According to DFT-r2SCAN, H_i near the SiO2/Si0.5Ge0.5(001) interface, Si0.5Ge0.5 strained to Si (1.1 Å into the amorphous SiO2 from interface 2, bonded to 1 O at charge +1, bonded to 1 Si at charge -1) (remark: one site in one model; its rebonding leaves an atom further out short of a bond; the same calculation in HSE06 missed its lab check) has a transition level above valence band of Si0.5Ge0.5 (0/-1) of 0.14 eV.